| formula | system | functional | remark | valence band edge relative to the wurtzite VBM, with levels aligned at the anions [eV] | CBO with respect to the wurtzite phase (anion-aligned, positive if higher than in wurtzite) [eV] |
|---|---|---|---|---|---|
| layered hexagonal (held flat) ZnS with Cd on 4.17% of the cation sites | stress-free, one quasi-random Zn46Cd2S48 cell | HSE06 on r2SCAN+rVV10 geometries | not checked against measurements | 0.07 | -0.78 |
| zinc blende ZnO with Na on 8.33% of the cation sites and In on 8.33% of the cation sites | stress-free, one quasi-random Zn40Na4In4O48 cell | HSE06 on r2SCAN+rVV10 geometries | not checked against measurements | 0.04 | -0.07 |
| zinc blende ZnO doped with 4.17% Mn on the cation sites | zero external stress, random alloy modelled by one Zn46Mn2O48 SQS | HSE06 on r2SCAN+rVV10 geometries | not checked against measurements | -0.02 | -0.11 |
| rock salt Zn0.67Mg0.33O with Ga on 8.33% of the cation sites and compensating vacancies on 4.17% of the cation sites | stress-free, one quasi-random Zn26Mg16Ga4O48 cell | HSE06 on r2SCAN+rVV10 geometries | not checked against measurements | -0.20 | 0.60 |
| zinc blende ZnO with Se on 8.33% of the anion sites | relaxed lattice, Zn48O44Se4 simulation cell | HSE06 on r2SCAN+rVV10 geometries | not checked against measurements | 0.40 | -0.14 |
| Zn-Sn co-doped h-BN-like AlN (25% Zn, 25% Sn of cation sites), constrained to be planar | zero external stress, random alloy modelled by one Al24Zn12Sn12N48 SQS | HSE06 on r2SCAN+rVV10 geometries | not checked against measurements | 0.52 | 0.21 |
| layered hexagonal (held flat) GaN with Li on 12.5% of the cation sites and P on 12.5% of the cation sites | stress-free, one quasi-random Ga36Li6P6N48 cell | HSE06 on r2SCAN+rVV10 geometries | not checked against measurements | 0.16 | -0.49 |
| Sn-substituted ZnO in the rocksalt structure (cation-site occupancy: 2.08% Sn, 2.08% compensating vacancies) | zero external stress, random alloy modelled by one Zn46SnO48 SQS | HSE06 on r2SCAN+rVV10 geometries | not checked against measurements | -0.25 | 0.29 |
| (Ca, Ti)-codoped Al0.67Sc0.33N in the rocksalt structure (2.08% and 2.08% of cation sites, respectively) | zero external stress, random alloy modelled by one Al30Sc16TiCaN48 SQS | HSE06 on r2SCAN+rVV10 geometries | not checked against measurements | 1.22 | -0.97 |
| B3-type GaN with cation-site occupancies of 12.5% Li and 25% Hf | zero external stress, random alloy modelled by one Ga30Hf12Li6N48 SQS | HSE06 on r2SCAN+rVV10 geometries | not checked against measurements | 0.61 | -0.22 |
| (Be, Si)-codoped AlN in the rocksalt structure (8.33% and 8.33% of cation sites, respectively) | zero external stress, random alloy modelled by one Al40Be4Si4N48 SQS | HSE06 on r2SCAN+rVV10 geometries | not checked against measurements | 0.56 | 0.52 |
| Ce-substituted Zn0.67Mg0.33O in the rocksalt structure (cation-site occupancy: 4.17% Ce, 4.17% compensating vacancies) | zero external stress, random alloy modelled by one Zn28Mg16Ce2O48 SQS | HSE06 on r2SCAN+rVV10 geometries | not checked against measurements | 0.32 | 0.35 |
| NaCl-type GaN with Fe substituting 8.33% of the cations | zero external stress, random alloy modelled by one Ga44Fe4N48 SQS | HSE06 on r2SCAN+rVV10 geometries | not checked against measurements; an electronic state is unsure | 0.15 | -0.86 |
| B3-type GaN with cation-site occupancies of 16.7% Be and 16.7% Zr | zero external stress, random alloy modelled by one Ga32Be8Zr8N48 SQS | HSE06 on r2SCAN+rVV10 geometries | not checked against measurements | -0.26 | -0.10 |
| rock salt AlN with Ga on 4.17% of the cation sites and Y on 4.17% of the cation sites | stress-free, one quasi-random Al44Ga2Y2N48 cell | HSE06 on r2SCAN+rVV10 geometries | not checked against measurements | 0.86 | 0.70 |
| rock salt ZnS with Cd on 41.7% of the cation sites | stress-free, one quasi-random Zn28Cd20S48 cell | HSE06 on r2SCAN+rVV10 geometries | not checked against measurements | 0.09 | -0.64 |
| (Mg, Si)-codoped Al0.67Sc0.33N in the rocksalt structure (8.33% and 8.33% of cation sites, respectively) | zero external stress, random alloy modelled by one Al24Sc16Si4Mg4N48 SQS | HSE06 on r2SCAN+rVV10 geometries | not checked against measurements | 0.78 | -0.59 |
| zinc blende AlN with Sr on 12.5% of the cation sites and Ti on 12.5% of the cation sites | stress-free, one quasi-random Al36Sr6Ti6N48 cell | HSE06 on r2SCAN+rVV10 geometries | not checked against measurements | -0.25 | 0.20 |